Simulation summary

orthorhombic Ta2NbP3 (Ima2, no. 46) by DFT-LDA → calculated band gap Eg 0.00 eV
In2AlAsBi2 (P3m1), at 2 GPa by DFT (PBE) → calculated band gap Eg 0.00 eV
rhombohedral YSc2InN4 (R-3m, no. 166), [0001] axis strained by -3.6%, remaining dimensions unchanged by DFT (PBEsol) → low-frequency dielectric constant 43.8
TiNbCu2 (Pmm2), at 2 GPa by WC → N(E) within ~0.2 eV of EF 0.717 states/eV per atom, average Fermi velocity 3.821 10⁵ m/s